Calculated properties

compound; symmetry; case; theory; remark; vertical emission energy if radiative (electron capture at charge +1) [eV]; vertical photoionization energy (electron release from charge 0) [eV]; vertical emission energy if radiative (hole capture at charge 0) [eV]; vertical photoionization energy (hole release from charge +1) [eV]
diamond cubic Si; Fd-3m; N on Si's site next to interstitial Ni, net spin 0 μB at charge +1 and 1 μB at charge 0, in a metastable form at charge 0; DD-r2SCAN; such values missed their lab check; 0.58; 1.05; 0.10; 0.57